Computed values

Within r2SCAN with HSE06 band edges + a polaron self-interaction correction, sodium replacing hafnium (Na(Hf)) in ordered Hf0.5Zr0.5O2 (P-1, No. 2) (chemically ordered alloy) (remark: a charge may not be stable; such peaks were too low in GaN) is found to have a PL peak position for radiative electron capture by the -2 charge state of 2.44 eV.